DFT results

β-Si3N4(0001) surface with 6.0 NH2/nm² and 6.0 NH/nm², reaction Ru(chd)(CO)3 → Ru(chd)(CO)2* + CO (neutral ligand's displacement; chd = 1,3-cyclohexadiene), 1.50 nm² slab cell by r2SCAN+rVV10 → d(Ru–N) at the TS (bond formed) 2.77 Å, transition-state interatomic distance of the Ru–C bond broken in the reaction 2.68 Å, minimum possible magnitude of the imaginary frequency at the saddle point 129 1/cm